We ran HSE06 on r2SCAN geometries on a Zn atom (with a share of the trapped electrons; neighbours O at 1.98, 2.12 and 2.14 Å; nearest metal Zn at 2.57 Å; 1.67 Å from the defect) at an O vacancy (charge 0; the missing O was bonded to 1 In and 2 Zn; nearest metals Zn at 1.7 Å, Zn at 1.7 Å, In at 2.5 Å, Ga at 3.6 Å and Zn at 3.6 Å) in amorphous InGaZnO4 (cooled at 270 K/ps) (remark: such values missed their lab check; a learned potential made the glass) and found that its zinc-67 quadrupolar coupling C_Q is -23.9 MHz and its asymmetry parameter η of the electric field gradient tensor is 0.25.